the a-HfO₂–NiZr interface was studied in r2SCAN (remark: a learned potential made the glass), where its work function of the parted electrode equals 3.384 eV and its unrelaxed work of separation equals 3.513 J/m². the a-HfO₂–Cr₃Zr interface was studied in r2SCAN (remark: a learned potential made the glass), where its work function of the parted electrode equals 3.490 eV and its unrelaxed work of separation equals 3.305 J/m². the a-Al₂O₃–crystalline PdTc interface, interfacial oxygen 2 nm⁻² was studied in r2SCAN (remark: a learned potential made the glass), where its work function of the parted electrode equals 5.371 eV and its unrelaxed work of separation equals 1.742 J/m². the a-ZrO₂–Au₃Be interface was studied in r2SCAN (remark: a learned potential made the glass), where its work function of the parted electrode equals 4.396 eV and its unrelaxed work of separation equals 1.714 J/m². the a-HfO₂–crystalline Ru₃Ti interface, interfacial oxygen 7 nm⁻² was studied in r2SCAN (remark: a learned potential made the glass), where its work function of the parted electrode equals 5.294 eV and its unrelaxed work of separation equals 2.685 J/m². largely disordered Tl3Ir on amorphous HfO2 with 4.5 O/nm² between them was studied in r2SCAN (remark: a learned potential made the glass), where its work function of the parted electrode equals 4.172 eV. Within r2SCAN, the a-HfO₂–crystalline Ta₃YN₄ interface, interfacial oxygen 7 nm⁻² (remark: a learned potential made the glass) is found to have a work function of the parted electrode of 4.338 eV. Within r2SCAN, Pd3Cd on amorphous HfO2 (remark: a learned potential made the glass) is found to have a work function of the parted electrode of 4.525 eV and a unrelaxed work of separation of 1.083 J/m². Within r2SCAN, crystalline Cu on amorphous ZrO2 with 2 O/nm² between them (remark: a learned potential made the glass) is found to have a work function of the parted electrode of 5.913 eV and a unrelaxed work of separation of 2.299 J/m². Within r2SCAN, the a-ZrO₂–AlSi₃ interface (remark: a learned potential made the glass) is found to have a work function of the parted electrode of 4.313 eV and a unrelaxed work of separation of 2.425 J/m². Within r2SCAN, the a-Al₂O₃–crystalline Pt₃Nb interface (remark: a learned potential made the glass) is found to have a work function of the parted electrode of 4.750 eV and a unrelaxed work of separation of 2.136 J/m². crystalline Ti on amorphous Al2O3 with 4.5 O/nm² between them was studied in r2SCAN (remark: a learned potential made the glass), where its work function of the parted electrode equals 4.009 eV and its unrelaxed work of separation equals 2.919 J/m². the a-ZrO₂–crystalline WAlN₂ interface, interfacial oxygen 4.5 nm⁻² was studied in r2SCAN (remark: a learned potential made the glass), where its work function of the parted electrode equals 5.910 eV. Within r2SCAN, crystalline MoTi on amorphous HfSiO4 with 2 O/nm² between them (remark: a learned potential made the glass) is found to have a work function of the parted electrode of 4.435 eV and a unrelaxed work of separation of 2.806 J/m². Within r2SCAN, the a-Al₂O₃–Sr₃Nb interface (remark: a learned potential made the glass) is found to have a work function of the parted electrode of 2.577 eV. Within r2SCAN, the a-Al₂O₃–MoOs interface (remark: a learned potential made the glass) is found to have a work function of the parted electrode of 4.123 eV and a unrelaxed work of separation of 2.287 J/m². crystalline TaC on amorphous HfO2 with 2 O/nm² between them was studied in r2SCAN (remark: a learned potential made the glass), where its work function of the parted electrode equals 5.495 eV and its unrelaxed work of separation equals 4.054 J/m². the a-HfO₂–crystalline Ru₃Al interface, interfacial oxygen 4.5 nm⁻² was studied in r2SCAN (remark: a learned potential made the glass), where its work function of the parted electrode equals 5.365 eV and its unrelaxed work of separation equals 2.389 J/m². the a-ZrO₂–crystalline AlW interface, interfacial oxygen 2 nm⁻² was studied in r2SCAN (remark: a learned potential made the glass), where its work function of the parted electrode equals 4.836 eV and its unrelaxed work of separation equals 3.383 J/m². the a-Al₂O₃–crystalline Mo₃Ni interface, interfacial oxygen 2 nm⁻² was studied in r2SCAN (remark: a learned potential made the glass), where its work function of the parted electrode equals 4.727 eV and its unrelaxed work of separation equals 2.054 J/m². the a-Al₂O₃–largely disordered Ti₃Ni interface was studied in r2SCAN (remark: a learned potential made the glass), where its work function of the parted electrode equals 3.452 eV and its unrelaxed work of separation equals 4.111 J/m². the a-HfO₂–Zn interface was studied in r2SCAN (remark: a learned potential made the glass), where its work function of the parted electrode equals 4.160 eV and its unrelaxed work of separation equals 0.869 J/m². Within r2SCAN, crystalline Pt3Ta on amorphous Al2O3 with 7 O/nm² between them (remark: a learned potential made the glass) is found to have a work function of the parted electrode of 5.878 eV and a unrelaxed work of separation of 2.253 J/m². CuTa on amorphous ZrO2 was studied in r2SCAN (remark: a learned potential made the glass), where its work function of the parted electrode equals 4.126 eV and its unrelaxed work of separation equals 2.013 J/m².